Simulation summary

1. NbWMo (space group Fmm2): PBE (remark: doubtful: it includes the strain energy of another functional's geometry) formation energy per atom 0.0 eV atom⁻¹
2. BiAsSe2Te, sheet, two layers, turned 180°, Te over Se: LDA (remark: doubtful) ionization potential 5.7 eV